DFT results

According to GGA-PBEsol, ordered K₀.₅Na₀.₅H (space group P4/mmm) has a cell volume per atom of 18.3 Å3/atom.